Simulation summary

## TaIr, thin film exposing the (101) face, around 11 Å thick, {210} surface in the parent cubic setting
LDA+SOC results
average DOS within approximately ±0.2 eV of the Fermi level: 0.886 states/eV per atom

## CoGe2 in I4/mcm, (101) surface plane, t_film = 5.6 Å
BLYP results
average DOS within approximately ±0.2 eV of the Fermi level: 0.575 states/eV per atom

## Co2Hf3Ge4 in C2/m
LDA results
average DOS within approximately ±0.2 eV of the Fermi level: 0.597 states/eV per atom

## CoNi2Cu in P4/mmm, (110) surface plane, t_film = 5.2 Å
r²SCAN results
average DOS within approximately ±0.2 eV of the Fermi level: 0.928 states/eV per atom
spin polarization ratio near the Fermi energy: -65.87 %
largest atomic spin magnetic moment: 2.144 Bohr magnetons

## TiPtPdAu in I-4m2
r²SCAN results
average DOS within approximately ±0.2 eV of the Fermi level: 0.373 states/eV per atom
Fermi-surface average of v_F: 5.003 10⁵ m/s

## ScAgZnAl in F-43m, (110) surface plane, t_film = 6.8 Å
optPBE-vdW results
average DOS within approximately ±0.2 eV of the Fermi level: 0.662 states/eV per atom

## Mg3RhCu2In3, thin film exposing the (10-10) face, thickness ≈ 13 Å, indices referred to the ordered cell, Hg substituted for the outermost In
r²SCAN results
average DOS within approximately ±0.2 eV of the Fermi level: 0.403 states/eV per atom

## WMoIrAg in Pmm2, (010) surface plane, t_film = 20.2 Å
GGA-PBEsol results
average DOS within approximately ±0.2 eV of the Fermi level: 0.764 states/eV per atom

## Ti2CrZn in P4/mmm, (110) surface plane, t_film = 6.5 Å
vdW-DF2 results
average DOS within approximately ±0.2 eV of the Fermi level: 1.435 states/eV per atom

## SrCaInN in Cmcm
r2SCAN+SOC results
average DOS within approximately ±0.2 eV of the Fermi level: 0.301 states/eV per atom

## BaSn3 in P6_3/mmc, (0001) surface plane, t_film = 5.4 Å
GGA-PBEsol results
remark: doubtful
average DOS within approximately ±0.2 eV of the Fermi level: 0.562 states/eV per atom

## Cu3Sn in Pm-3m, (111) surface plane, t_film = 8.8 Å
LDA results
average DOS within approximately ±0.2 eV of the Fermi level: 0.439 states/eV per atom

## GeSeTe in C2/m, 2D slab, number of layers: 1
PBEsol+D3(BJ) results
average DOS within approximately ±0.2 eV of the Fermi level: 0.386 states/eV per atom

## Ag2Cu7 in R-3, (11-20) surface plane, t_film = 9.1 Å
r2SCAN-L results
remark: doubtful
average DOS within approximately ±0.2 eV of the Fermi level: 0.326 states/eV per atom

## YCu4 in I4/mmm
r2SCAN+D3(BJ)-ATM results
average DOS within approximately ±0.2 eV of the Fermi level: 0.417 states/eV per atom

## Sc2TiB6 in P6/mmm
r2SCAN+D3(BJ)-ATM results
average DOS within approximately ±0.2 eV of the Fermi level: 0.255 states/eV per atom

## YPdAuAg in I-4m2, (100) surface plane, t_film = 6.2 Å
GGA-PBEsol results
average DOS within approximately ±0.2 eV of the Fermi level: 0.738 states/eV per atom

## NiHfAs2, (001) film, about 13 Å thick (on the ordered crystal's own axes), with Bi for the outermost As
r²SCAN results
average DOS within approximately ±0.2 eV of the Fermi level: 0.383 states/eV per atom

## CeSi2 in I41/amd, (110) surface, 10.0 Å film
r2SCAN+SOC results
remark: doubtful: the average over energy may be far from the value at the Fermi level itself, and can even change the other way
average DOS within approximately ±0.2 eV of the Fermi level: 1.946 states/eV per atom

## Pd8AuSn6 in R-3, (11-20) surface, 7.8 Å film
HSE12s results
average DOS within approximately ±0.2 eV of the Fermi level: 0.426 states/eV per atom

## Ni4Au2Si7 in C2/m, (001) surface, 7.5 Å film
rMS-RPBEl results
average DOS within approximately ±0.2 eV of the Fermi level: 0.464 states/eV per atom

## Sr3MgIn in Cmcm, (001) surface, 11.5 Å film
TM results
average DOS within approximately ±0.2 eV of the Fermi level: 0.759 states/eV per atom

## Ta4W2Mo3 in P-3m1, (10-10) surface plane, t_film = 15.6 Å
GGA-PBEsol results
average DOS within approximately ±0.2 eV of the Fermi level: 0.761 states/eV per atom

## Mg4Co in C2/c
GGA-PBEsol results
average DOS within approximately ±0.2 eV of the Fermi level: 0.557 states/eV per atom
spin polarization ratio near the Fermi energy: -30.48 %
largest atomic spin magnetic moment: 1.012 Bohr magnetons